Simulation summary

single Re atom on freestanding 1H-WSe2 monolayer with two adjacent Se vacancies in the top Se layer by HSE06+rVV10 on r2SCAN+rVV10 geometries (remark: the same calculation in r2SCAN+rVV10 missed its lab check) → binding energy (at its deepest site, against the free atom, positive if bound) 5.01 eV, energy relative to the free atom (at the transition state for passing through) -3.37 eV, energy relative to an adatom on the pristine sheet (at its deepest site) -4.46 eV, energy relative to an adatom on the pristine sheet (at the transition state for passing through) -2.81 eV
one F atom on free-standing graphene with a divacancy rebuilt as three pentagons and three heptagons by r2SCAN+rVV10 (remark: barely checked against measurements) → binding energy (at its deepest site, against the free atom, positive if bound) 2.94 eV, energy relative to ½ F2 (at its deepest site) -2.10 eV, energy relative to an adatom on the pristine sheet (at its deepest site) -1.43 eV
Ir (Fm-3m), pair formed by an off-center F_Ir substitutional defect and an interstitial C atom, 108-atom host supercell by r²SCAN (remark: not checked against measurements; may include binding to the vacancy beside F; the interaction reaches far, so further shells and periodic images may matter) → binding energy (of the most stable configuration found, positive if they attract) 1.458 eV
Mo (Im-3m), Ru_Mo-C_i pair, 108-atom host supercell by RPBE on rescaled r2SCAN geometries (remark: not checked against measurements) → binding energy (of the most stable configuration found, positive if they attract) 0.422 eV
Ti adatom on freestanding pristine 1H-WSe2 monolayer, biaxially stretched by 4% by rev-vdW-DF2 on r2SCAN+rVV10 geometries (remark: the same calculation in r2SCAN+rVV10 missed its lab check; at its deepest site the atom has taken the place of one W, which it pushed off) → binding energy (at its deepest site, against the free atom, positive if bound) 4.09 eV
NiSi (Pnma), H-O pair (interstitial H and O off-centre on a vacant Ni site), MnP type structure, 96-site supercell, 2.02 Å apart, sharing no host neighbours, H beside 1 Ni and 2 Si, O beside 3 Si by PBEsol on rescaled r2SCAN geometries (remark: not checked against measurements; may include binding to the vacancy beside O) → binding energy (positive if they attract) 0.369 eV
Ru (P63/mmc), F-N pair (F off-centre on a vacant Ru site and interstitial N), 96-site supercell by r²SCAN (remark: not checked against measurements; may include binding to the vacancy beside F; the interaction reaches far, so further shells and periodic images may matter) → binding energy (of the most stable configuration found, positive if they attract) 1.313 eV
one Sr atom on defect-free freestanding single-layer 1T-HfS2 by r2SCAN+rVV10 (remark: this method missed its lab check) → binding energy (at its deepest site, against the free atom, positive if bound) 3.67 eV, energy relative to bulk Sr (at its deepest site) -1.70 eV
lone Se atom on freestanding monolayer h-BN hosting a 21.8° tilt boundary of 5–7 rings with homonuclear B–B bonds, inequivalent top and bottom sides of the relaxed defect, top assigned to one of them by convention by rev-vdW-DF2 on r2SCAN+rVV10 geometries (remark: barely checked against measurements) → binding energy (at its deepest site, against the free atom, positive if bound) 2.58 eV, energy relative to an adatom on the pristine sheet (at its deepest site) -1.91 eV
isolated V atom on substrate-free 1T-ZrS2 single layer with a cross-layer S vacancy pair on nearest-neighbour top and bottom sites by HSE06+rVV10 on r2SCAN+rVV10 geometries (remark: the same calculation in r2SCAN+rVV10 missed its lab check; includes a lasting relaxation of the sheet; the empty opening is metastable) → binding energy (at its deepest site, against the free atom, positive if bound) 3.60 eV, energy relative to the free atom (at the transition state for passing through) -2.45 eV, energy relative to an adatom on the pristine sheet (at its deepest site) -0.22 eV, energy relative to an adatom on the pristine sheet (at the transition state for passing through) 0.93 eV
Cu (Fm-3m), Co_Cu-H_i pair, 108-atom host supercell by RPBE on rescaled r2SCAN geometries (remark: not checked against measurements) → binding energy (of the most stable configuration found, positive if they attract) 0.179 eV
Nb single atom + V_S(top) + V_S(bottom), nearest pair, in free-standing 1T-ZrS2 monolayer by rev-vdW-DF2 on r2SCAN+rVV10 geometries (remark: the same calculation in r2SCAN+rVV10 missed its lab check; includes a lasting relaxation of the sheet; the empty opening is metastable) → binding energy (at its deepest site, against the free atom, positive if bound) 6.00 eV, energy relative to the free atom (at the transition state for passing through) -4.26 eV, energy relative to an adatom on the pristine sheet (at its deepest site) -0.22 eV, energy relative to an adatom on the pristine sheet (at the transition state for passing through) 1.53 eV
one Hf atom on free-standing graphene with a six-atom hole (one ring) whose 6 rim atoms each carry one F by r2SCAN+rVV10 (remark: this method missed its lab check; a lower state that displaces an atom of the sheet isn't counted) → binding energy (at its deepest site, against the free atom, positive if bound) 2.17 eV, energy relative to bulk Hf (at its deepest site) 4.52 eV, energy relative to an adatom on the pristine sheet (at its deepest site) -0.53 eV
Re adatom on freestanding h-BN (monolayer) with a Stone-Wales bond-rotation defect by r2SCAN+rVV10 (remark: this method missed its lab check; a site away from the opening is lower) → binding energy (at its deepest site, against the free atom, positive if bound) 2.77 eV, energy relative to bulk Re (at its deepest site) 5.18 eV, energy relative to an adatom on the pristine sheet (at its deepest site) -2.55 eV
single In atom on suspended pristine graphene, 6% biaxial tension applied by rev-vdW-DF2 on r2SCAN+rVV10 geometries (remark: the same calculation in r2SCAN+rVV10 missed its lab check) → binding energy (at its deepest site, against the free atom, positive if bound) 1.44 eV, energy relative to the free atom (at the transition state for passing through) 7.75 eV
NiAl (Pm-3m), Cu_Ni–O_Ni pair (with O off-center), CsCl-type, 108 sites, relaxed pair distance 2.06 Å, unrelaxed site spacing 2.86 Å, sharing 4 host nearest neighbours, 4 Al neighbours around O by r²SCAN (remark: not checked against measurements; may include binding to the vacancy beside O) → binding energy (positive if they attract) 0.028 eV
one Li atom on free-standing pristine monolayer 1H-MoS2, at 6% biaxial tension by r2SCAN+rVV10 (remark: this method missed its lab check) → binding energy (at its deepest site, against the free atom, positive if bound) 2.81 eV, energy relative to the free atom (at the transition state for passing through) 0.19 eV, energy relative to bulk Li (at its deepest site) -1.18 eV, energy relative to bulk Li (at the transition state for passing through) 1.81 eV
one Ca atom on a free-standing trigonal-prismatic (1H) WSe2 monolayer with two adjacent Se top-bottom pairs missing by HSE06+rVV10 on r2SCAN+rVV10 geometries (remark: the same calculation in r2SCAN+rVV10 missed its lab check) → binding energy (at its deepest site, against the free atom, positive if bound) 3.84 eV, energy relative to an adatom on the pristine sheet (at its deepest site) -3.09 eV
Co (Fm-3m), Ru_Co-O_i pair, 108 sites, d = 3.97 Å, 1 shared host neighbour, O 6-fold coordinated by Co, parallel magnetic moments by PBEsol on rescaled r2SCAN geometries (remark: not checked against measurements) → binding energy (positive if they attract) -0.002 eV
Al (Fm-3m), Ti_Al-O_i pair, 108-site supercell, pair separation 4.33 Å, 1 common host neighbor, O coordinated by 4 Al by PBEsol on rescaled r2SCAN geometries (remark: not checked against measurements; the interaction reaches far, so further shells and periodic images may matter) → binding energy (positive if they attract) 0.093 eV
Nb (Im-3m), Ti_Nb-O_i pair, separated by 1.95 Å, 4 host atoms adjacent to both, 5 Nb around O, 108-site supercell by r²SCAN (remark: not checked against measurements) → binding energy (positive if they attract) 0.510 eV
one Cd atom on defect-free freestanding single-layer 1T-TiS2 by r2SCAN+rVV10 (remark: this method missed its lab check) → binding energy (at its deepest site, against the free atom, positive if bound) 0.66 eV, energy relative to the free atom (at the transition state for passing through) 2.48 eV, energy relative to bulk Cd (at its deepest site) 0.67 eV, energy relative to bulk Cd (at the transition state for passing through) 3.80 eV
one B atom on free-standing monolayer h-BN with a six-atom hole (one ring) by RPBE-D3(0) on r2SCAN+rVV10 geometries (remark: barely checked against measurements) → binding energy (at its deepest site, against the free atom, positive if bound) 6.49 eV, energy relative to an adatom on the pristine sheet (at its deepest site) -5.92 eV
one Si atom on free-standing graphene with a trivacancy by rev-vdW-DF2 on r2SCAN+rVV10 geometries (remark: barely checked against measurements) → binding energy (at its deepest site, against the free atom, positive if bound) 7.69 eV, energy relative to an adatom on the pristine sheet (at its deepest site) -7.01 eV